According to r2SCAN+rVV10, La4CTe2S (P2/m) has an average interband dielectric loss factor ε″ over the 800–2500 nm band of 11.
At the r2SCAN level, monoclinic Au1 Co1 Sc4 (C2/c) shows an average interband dielectric loss factor ε″ over the 800–2500 nm band of 33.
At the r2SCAN level, orthorhombic Fe1 Rh2 Zr5 (Pbam) shows an average interband dielectric loss factor ε″ over the 800–2500 nm band of 47.
At the r2SCAN level, rhombohedral Ba1 Pd9 Sr2 (R-3m) shows an average interband dielectric loss factor ε″ over the 800–2500 nm band of 31.